Calculated properties

MACE-MPA-0 (machine-learned potential) gives Ga₂CuCaGe in I4mm, No. 107 (remark: without LO-TO splitting) a highest zone-center phonon of 223 cm-1.
r2SCAN gives CuLaSb in P-6m2, No. 187 a formation energy of -0.90 eV/atom.
PBEsol gives YMgNO in Pmc2₁, No. 26 a shear modulus (Hill average) of 42.26 GPa, a Young's modulus (Hill average) of 113.2 GPa, a Poisson's ratio (Hill average) of 0.339, a longitudinal speed of sound in a polycrystal of 6.439 km/s and a transverse speed of sound in a polycrystal of 3.178 km/s.
MACE-MPA-0 (machine-learned potential) gives Au₅W in P2/m, No. 10 a volume of 17.7 Å³/atom.